Computed values

When K-substituted polar orthorhombic ZrO<sub>2</sub> with K on 6.25% of cation sites and 4.69% of the O sites vacant to compensate it (mechanically free, single Zr<sub>30</sub>K<sub>2</sub>O<sub>61</sub> SQS, monodomain, long axis as 1, polarization as 3, sign of P taken from the fluorite reference) is calculated with r²SCAN (remark: not checked against measurements; a more distorted form of the stress-free polar phase is lower), the C44 is 75 GPa, the C55 is 70 GPa and the C66 is 94 GPa.
When polar orthorhombic (Pca21) HfO2 with Ce on 12.5% of the cation sites ((001) film at 0% biaxial strain, one quasi-random Hf28Ce4O64 cell, single domain, axis 1 the long one and 3 along the polarization as counted from fluorite) is calculated with DFT-LDA (remark: not checked against measurements), the C44 is 89 GPa, the C55 is 89 GPa and the C66 is 125 GPa.
We ran HSE on Sc-substituted polar orthorhombic HfO<sub>2</sub> with Sc on 18.8% of cation sites and 4.69% of the O sites vacant to compensate it (mechanically free, single Hf<sub>26</sub>Sc<sub>6</sub>O<sub>61</sub> SQS, monodomain, long axis as 1, polarization as 3, sign of P taken from the fluorite reference) (remark: not checked against measurements; the polar phase is strongly distorted; a more distorted form of the stress-free polar phase is lower) and found that its C44 is 69 GPa, its C55 is 43 GPa and its C66 is 84 GPa.
When ZrO<sub>2</sub> in the polar orthorhombic phase (space group Pca2_1, No. 29) with uncompensated V_O on 6.25% of O sites (fully relaxed Zr<sub>32</sub>O<sub>60</sub> supercell, single-domain, x_1 along the long axis and x_3 along P, with P referenced to fluorite) is calculated with GGA-PBEsol (remark: not checked against measurements), the C44 is 80 GPa, the C55 is 86 GPa and the C66 is 121 GPa.
We ran r2SCAN+rVV10 on ZrO<sub>2</sub> in the polar orthorhombic Pca2₁ phase with Al on 12.5% of the cation sublattice, layered by filling adjacent cation planes ⊥ b in turn, and charge-compensating vacancies on 3.12% of O sites (fully relaxed Zr<sub>28</sub>Al<sub>4</sub>O<sub>62</sub> supercell, single-domain, x_1 along the long axis and x_3 along P, with P referenced to fluorite) (remark: not checked against measurements; the polar phase is strongly distorted) and found that its C44 is 52 GPa, its C55 is 49 GPa and its C66 is 77 GPa.
We ran DFT-LDA on polar orthorhombic (Pca21) ZrO<sub>2</sub> with Ge on 6.25% of the cation sites ((001)-oriented film, ε = -3% (biaxial), one Zr<sub>30</sub>Ge<sub>2</sub>O<sub>64</sub> special quasirandom structure, monodomain, x1 along the long cell axis, x3 along P referenced to fluorite) (remark: not checked against measurements) and found that its C44 is 85 GPa, its C55 is 94 GPa and its C66 is 144 GPa.
When Al-substituted polar orthorhombic Hf<sub>0.5</sub>Zr<sub>0.5</sub>O<sub>2</sub> with Al on 6.25% of cation sites and 1.56% of the O sites vacant to compensate it ((001)-oriented film, ε = +2% (biaxial), one Hf<sub>15</sub>Zr<sub>15</sub>Al<sub>2</sub>O<sub>63</sub> special quasirandom structure, monodomain, x1 along the long cell axis, x3 along P referenced to fluorite) is calculated with DFT-LDA (remark: not checked against measurements), the C44 is 69 GPa, the C55 is 49 GPa and the C66 is 87 GPa.
We ran r²SCAN on polar orthorhombic (Pca21) ZrO<sub>2</sub> (film orientation (011), biaxial strain +1%, domain state: single, tensor axes: 1 = long axis, 3 = P direction from the fluorite reference) (remark: not checked against measurements) and found that its C44 is 85 GPa, its C55 is 75 GPa and its C66 is 114 GPa.
We ran r²SCAN on Ca-substituted polar orthorhombic Hf<sub>0.5</sub>Zr<sub>0.5</sub>O<sub>2</sub> with Ca on 3.12% of cation sites and 1.56% of the O sites vacant to compensate it ((001)-oriented film, ε = -2% (biaxial), one Zr<sub>16</sub>Hf<sub>15</sub>CaO<sub>63</sub> special quasirandom structure, monodomain, x1 along the long cell axis, x3 along P referenced to fluorite) (remark: not checked against measurements) and found that its C44 is 90 GPa, its C55 is 91 GPa and its C66 is 133 GPa.
When In- and Ta-codoped o-Hf<sub>0.5</sub>Zr<sub>0.5</sub>O<sub>2</sub> (Pca2₁), In at 3.12% and Ta at 3.12% of the cation sublattice (mechanically free, single Hf<sub>15</sub>Zr<sub>15</sub>InTaO<sub>64</sub> SQS, monodomain, long axis as 1, polarization as 3, sign of P taken from the fluorite reference) is calculated with HSE (remark: not checked against measurements), the C44 is 93 GPa, the C55 is 84 GPa and the C66 is 127 GPa.
We ran r2SCAN+rVV10 on La-substituted polar orthorhombic HfO<sub>2</sub> with La on 6.25% of cation sites and 1.56% of the O sites vacant to compensate it ((001)-oriented film, ε = -2% (biaxial), one Hf<sub>30</sub>La<sub>2</sub>O<sub>63</sub> special quasirandom structure, monodomain, x1 along the long cell axis, x3 along P referenced to fluorite) (remark: not checked against measurements) and found that its C44 is 95 GPa, its C55 is 95 GPa and its C66 is 137 GPa.
We ran HSE on Mn-substituted polar orthorhombic Hf<sub>0.5</sub>Zr<sub>0.5</sub>O<sub>2</sub> with Mn on 9.38% of cation sites and 4.69% of the O sites vacant to compensate it (mechanically free, single Zr<sub>15</sub>Hf<sub>14</sub>Mn<sub>3</sub>O<sub>61</sub> SQS, monodomain, long axis as 1, polarization as 3, sign of P taken from the fluorite reference) (remark: not checked against measurements) and found that its C44 is 68 GPa, its C55 is 59 GPa and its C66 is 85 GPa.